First-principles data

formula & symmetry & functional & calculated Eg [eV] \\
\hline
Lu5Ga3O12 & P-1, #2 & HSE & 5.57 \\